Calculated properties

AlCuTi (I4mm); DFT-LDA; electronic DOS in a window of about ±0.2 eV centered on the Fermi energy 0.702 states/eV per atom; average electron speed at the Fermi level 3.061 10⁵ m/s
Bi3InTe3 (R3m), +2% biaxial strain in the (0001) plane; PBE+D3(BJ) (remark: doubtful: the average over energy may be far from the value at the Fermi level itself, and can even change the other way); electronic DOS in a window of about ±0.2 eV centered on the Fermi energy 0.527 states/eV per atom
WNbO4 (Cmmm), +2.4% biaxial strain in the (001) plane, other dimensions held; DFT-LDA; electronic DOS in a window of about ±0.2 eV centered on the Fermi energy 0.506 states/eV per atom
SnCu2Ag (F-43m); DFT (PBE); electronic DOS in a window of about ±0.2 eV centered on the Fermi energy 0.216 states/eV per atom; average electron speed at the Fermi level 12.25 10⁵ m/s
L12 Pb3La; r2SCAN+D3(BJ) (remark: doubtful: the k-mesh, or the interpolation on it, may be too coarse); electronic DOS in a window of about ±0.2 eV centered on the Fermi energy 0.645 states/eV per atom; average electron speed at the Fermi level 5.372 10⁵ m/s
PbSnPCl (R3m); DFT (PBE); electronic DOS in a window of about ±0.2 eV centered on the Fermi energy 0.066 states/eV per atom
NaAg2 (Fd-3m), at 2.5 GPa; optB88-vdW; electronic DOS in a window of about ±0.2 eV centered on the Fermi energy 0.272 states/eV per atom
Ga2Pt3Sb2 (C2/m); DFT-LDA; electronic DOS in a window of about ±0.2 eV centered on the Fermi energy 0.366 states/eV per atom
C15 Zn2Hf (Fd-3m); r2SCAN meta-GGA; electronic DOS in a window of about ±0.2 eV centered on the Fermi energy 1.082 states/eV per atom; arithmetic mean of the Voigt and Reuss shear moduli 68.58 GPa; Hill Young's modulus E_H 173.1 GPa; single-crystal elastic constant C11 210.5 GPa; single-crystal elastic constant C12 76.79 GPa; single-crystal elastic constant C44 69.77 GPa
Pt4SiGe3 (Pm), on the lattice of Ni4SiGe3; DFT (PBEsol); electronic DOS in a window of about ±0.2 eV centered on the Fermi energy 0.194 states/eV per atom
Os3LaSi2 (P6/mmm); r2SCAN meta-GGA (remark: doubtful); electronic DOS in a window of about ±0.2 eV centered on the Fermi energy 0.803 states/eV per atom
BiTe (Fm-3m), +0.5% biaxial strain in the (110) plane; DFT-LDA; electronic DOS in a window of about ±0.2 eV centered on the Fermi energy 0.760 states/eV per atom; E_strain 0.069 meV/atom; mean in-plane stress σ_∥ (positive = tensile) 0.164 GPa
Pt2GeSi (P21/m); r2SCAN+rVV10; electronic DOS in a window of about ±0.2 eV centered on the Fermi energy 0.237 states/eV per atom
AgGaSeTe (R3m), on the lattice of InGaSeTe; r2SCAN+D3(BJ); electronic DOS in a window of about ±0.2 eV centered on the Fermi energy 0.732 states/eV per atom; average electron speed at the Fermi level 4.168 10⁵ m/s
NiPtCoFe (Pmmm), at 4.5 GPa; WC; electronic DOS in a window of about ±0.2 eV centered on the Fermi energy 0.697 states/eV per atom; spin polarization around the Fermi energy -47.58 %; largest on-site spin moment 2.824 μ_B
GeTeSe4 (Cmmm); WC; electronic DOS in a window of about ±0.2 eV centered on the Fermi energy 0.673 states/eV per atom